Computed values

At the DFT-PBE level, P substituting for Se in HgSe [P3221] (1 in 12) shows a lattice constant a of 4.499 Å, a mean distance from the doped site to its 2 nearest neighbours of 2.443 Å and a change in volume per atom of -5.304 %.
At the DFT-PBE level, Cl_S in galena (lead monosulfide) (1 in every 16 substituted) shows a lattice constant a of 6.023 Å, a mean distance from the doped site to its 6 nearest neighbours of 3.136 Å and a change in volume per atom of 0.850 %.
At the DFT-PBEsol level, YNaOS [P3m1, no. 156] shows a lattice constant a of 4.262 Å, a lattice constant c of 6.326 Å, a density of 2.670 g/cm³, a mean distance to the nearest neighbour of 2.261 Å and a shortest distance between two atoms of 1.936 Å.
At the DFT-r2SCAN level, Ti2Pt2GeSi [R3m, no. 160] shows a lattice constant a of 4.175 Å, a lattice constant c of 20.48 Å, a density of 9.452 g/cm³, a mean distance to the nearest neighbour of 2.536 Å and a shortest distance between two atoms of 2.516 Å.